r²SCAN+rVV10 run on Li2PbGeBr6 (space group R3) finished: average Li Bader charge = 0.91 e, average Pb Bader charge = 1.21 e, average Ge Bader charge = 1.03 e, average Br Bader charge = -0.68 e
r²SCAN+rVV10 run on SnTe2Se (space group Cmcm) finished: average Bader volume of Sn = 23.5 Å³, average Bader volume of Te = 33.9 Å³, average Bader volume of Se = 30.9 Å³
r²SCAN+U run on Ba2CuRuO6 (barium copper ruthenium oxide) (space group I4/mmm) finished: average Bader volume of Ba = 21.0 Å³, average Bader volume of Cu = 8.9 Å³, average Bader volume of Ru = 9.2 Å³, average Bader volume of O = 11.9 Å³
DFT-r2SCAN run on Ca3PdCu8 intermetallic (space group R3m) finished: Ca-3d N(EF) per eV per Ca atom = 0.39, Pd-4d N(EF) per eV per Pd atom = 0.12, Cu-3d N(EF) per eV per Cu atom = 0.10
DFT-r2SCAN run on Ba2LaBiO6 (barium lanthanum bismuth oxide) (space group P2_1/c) finished: volume = 17.1 Å³/atom
DFT-r2SCAN run on Ag5Al7 (space group Amm2) finished: R(450 nm) = 74 %, R(550 nm) = 77 %, R(633 nm) = 77 %, R(650 nm) = 78 %
DFT-r2SCAN run on DyRu2Ge2 (dysprosium ruthenium germanide) (space group I4/mmm) finished: electron occupation of the 5d subshell per dysprosium atom = 1.9, normalized first moment of the occupied Dy 5d projected density of states about EF = -2.68 eV, electron occupation of the 4d subshell per ruthenium atom = 7.5, normalized first moment of the occupied Ru 4d projected density of states about EF = -2.25 eV, electron occupation of the 4s subshell per germanium atom = 1.3, normalized first moment of the occupied Ge 4s projected density of states about EF = -9.35 eV
DFT-r2SCAN run on calcia (space group P6_3/mmc) finished: rate of change of the band gap with pressure = 1.5 meV/GPa, computed ∂Eg/∂(ln V) = -0.17 eV, computed change in the smallest direct energy gap per unit volumetric strain = -0.15 eV, incompressibility K = 115 GPa; vs experiment: CaO (rocksalt (B1), Fm-3m): bulk modulus = 110 GPa (approximate value)
DFT-r2SCAN run on Y4PtInGe4 (yttrium platinum indium germanide) (space group C2/m) finished: magnetic moment = 0.04 μB per atom
DFT-HSE06 run on Rb2LaHgF8 (rubidium lanthanum mercury fluoride) (space group P-1) finished: computed Eg = 2.19 eV
DFT-r2SCAN run on Ti2FeIr9 (space group P4/mmm) finished: Fe–Ir nearest-neighbor distance = 2.70 angstrom, nearest-neighbour spacing d(Ir–Ir) = 2.70 angstrom, Ti–Ir nearest-neighbor distance = 2.71 angstrom
DFT-r2SCAN run on Ba3In3Ga8 intermetallic (space group Immm) finished: average Ba Bader charge = 1.17 e, average In Bader charge = -0.16 e, average Ga Bader charge = -0.38 e
DFT-r2SCAN run on Sc2MnSi (scandium manganese silicide) (space group Amm2) finished: magnetic moment = 0.67 μB per atom
DFT-r2SCAN run on Zr6Pt7Ga16 (space group Fm-3m) finished: average Zr Bader charge = 1.42 e, average Pt Bader charge = -1.55 e, average Ga Bader charge = 0.15 e
r²SCAN+U run on InCrMo2O8 (indium chromium molybdenum oxide) (space group P-3m1) finished: formation energy = -1.90 eV atom⁻¹
DFT-r2SCAN run on Sc2CrZrS6 (scandium chromium zirconium sulfide) (space group R3) finished: electron occupation of the 3d subshell per scandium atom = 1.6, electron occupation of the 3d subshell per chromium atom = 4.7, normalized first moment of the occupied Cr 3d projected density of states about EF = -2.73 eV, electron occupation of the 4d subshell per zirconium atom = 2.6, electron occupation of the 3p subshell per sulfur atom = 4.8, normalized first moment of the occupied S 3p projected density of states about EF = -3.87 eV